First-principles data

r²SCAN+rVV10 gives Ca(H2SO4)2(HSO4)2 in P-1, #2 a formation energy of -1.50 eV per atom.
r²SCAN+U predicts that a neutral phosphorus vacancy (VP) in Co2O(PO4) in I41/amd, #141 (P-rich conditions) (remark: Another defect let the crystal relax to a form that is 17 meV per atom lower, so the crystal is unstable at 0 K, and these numbers are for the undistorted form) has a formation energy of 13.27 eV.
r²SCAN with HSE06 band edges predicts that an aluminum dopant on a magnesium site (AlMg) in MgNH in P6/m, #175 (6k site at (0.13, 0.72, 0.5), chemical potentials set by the host's decomposition phases) has a formation energy with Fermi level at valence band top (charge +1) of -1.78 eV, a formation energy with Fermi level at valence band top (charge 0) of 1.61 eV and a formation energy with Fermi level at valence band top (charge -1) of 5.17 eV.
r2SCAN meta-GGA predicts that the (111) surface plane of Ca2BiO4 in Fd-3m, #227 (terminated by 1.5 O (out of 4 O), with Bi beneath, from the bulk band edges) has an electron affinity of 4.29 eV.
r²SCAN+rVV10 gives Zn2TeSe in P-4m2, #115 a formation energy of -0.66 eV per atom.
r2SCAN meta-GGA predicts that the (010) surface plane of η-AuSn4 in Ccce, #68 (terminated by 2 Sn, with Au beneath) has an outer atoms move out from slab middle (Sn) of -0.12 Å.
HSE06 hybrid DFT predicts that hydrogen at an interstitial site (H_i) in Ba2GeO4 in P21/c, #14 has a transition level above valence band (+1/-1) of 4.14 eV and a transition level below conduction band (+1/-1) of 1.69 eV.
HSE06 hybrid DFT gives a nitrogen dopant on a selenium site (NSe) in In2Se2S in I41md, #109 a transition level above valence band (+1/0) of 0.69 eV, a transition level below conduction band (+1/0) of 1.66 eV, a transition level above valence band (0/-1) of 1.24 eV and a transition level below conduction band (0/-1) of 1.11 eV.
r²SCAN with HSE06 band edges gives a sulfur antisite on the zinc site (SZn) in Zn2TeS in Cm, #8 (Wyckoff site 2a, x = 0.23, y = 0, z = 0.75) a transition level above valence band (+1/0) of 0.22 eV, a transition level below conduction band (+1/0) of 1.88 eV, a transition level above valence band (0/-1) of 1.12 eV, a transition level below conduction band (0/-1) of 0.98 eV, a transition level above valence band (-1/-2) of 1.14 eV and a transition level below conduction band (-1/-2) of 0.97 eV.
r2SCAN meta-GGA gives the (110) surface plane of rocksalt LuSe (terminated by half a plane of LuSe, with LuSe beneath) a surface energy of 0.78 J/m².
r²SCAN+rVV10 with HSE06 band edges gives a cadmium antisite on the zinc site (CdZn) in Cd2ZnTe3 in Cc, #9 (at the chemical potential limit most favorable to the defect) a formation energy with Fermi level in mid gap of 0.04 eV.
HSE06 on a learned potential's paths predicts that lanthanum vacancy diffusion in G-La2Si2O7 in P21/c, #14 (ion charge: 3, path: the easiest) has a migration barrier of 2.11 eV.
r²SCAN with HSE06 band edges predicts that a beryllium dopant on a boron site (BeB) in YB3O6 in Ibam, #72 (4b site (0.5, 0, 0.25)) (remark: further charges may be stable) has a unpaired electrons (charge 0) of 1 and a unpaired electrons (charge -1) of 0.00.
r2SCAN meta-GGA gives the (100) surface plane of CeZn3 in Pnma, #62 (Zn-terminated, with Zn and CeZn beneath) a moment within spheres of topmost atoms (Ce) of 1.07 μB.
r²SCAN+rVV10 predicts that the (110) surface plane of Ag2In2SeS3 in C2, #5 (Ag-terminated, with S beneath, from the bulk band edges) has an ionization energy of 5.64 eV.
r²SCAN+rVV10 predicts that the (010) surface plane of C2H4CuN8O2 in P-1, #2 (NH-terminated, with N beneath, from the bulk band edges) has an ionization energy of 6.73 eV.